DFT results

A-La$_2$O$_3$, substitutional vanadium on the La site, total spin moment of 3 μB in the -1 charge state and 4 μB in the -2 charge state, with a metastable structure in the -2 charge state by DD-r²SCAN => total mass-weighted distortion ΔQ (-1/-2) 2.97 amu^½ Å, maximum displacement of any atom between the q = -1 and q = -2 geometries 0.12 Å
quartz (SiO$_2$) (P3$_2$21), (Ge$_\text{Si}$–V$_\text{O}$) defect complex, total magnetic moment 1 μB for q = -1 and 0 μB for q = -2 by HISS (remark: the same atoms are lower as another defect) => total mass-weighted distortion ΔQ (-1/-2) 4.52 amu^½ Å, maximum displacement of any atom between the q = -1 and q = -2 geometries 0.46 Å
monoclinic InGaZnO$_4$ (indium gallium zinc oxide) (P2/m), (W$_\text{In}$–O$_\text{i}$) defect complex, cations ordered, In site, first shell of 6 O with mean distance 2.19 Å, m$_{tot}$ = 0 μB at q = +3 and 1 μB at q = +2, metastable (not lowest-energy) state at q = +3 by DD-r²SCAN (remark: one charge is never the lowest (negative U)) => total mass-weighted distortion ΔQ (+3/+2) 5.45 amu^½ Å, maximum displacement of any atom between the q = +3 and q = +2 geometries 0.54 Å
4H-SiC, (S$_\text{C}$–V$_\text{Si}$) defect complex, at the h site of C and the k site of Si, spin moment 1 μB in charge state -1 and 0 μB in charge state -2 by HSE06 hybrid DFT => total mass-weighted distortion ΔQ (-1/-2) 0.80 amu^½ Å, maximum displacement of any atom between the q = -1 and q = -2 geometries 0.07 Å